At the DFT-PBEsol level, a neutral tantalum vacancy (site 3 of 3) in C7 Hf3 Nb1 Ta3 (space group P1) (supercell size: 28 atoms, reference: pure elements) (remark: doubtful: it relaxed to a cell whose proportions differ from the given one's by over 8%) shows a formation energy of 6.5 eV.

At the PET-MAD-S 1.6 (machine-learned potential) level, a neutral Al-on-Ga antisite (site 1 of 2) in In4Ga2AlAs7 (space group R3m) (56-atom cell, from the pure elements) shows a formation energy of -0.4 eV.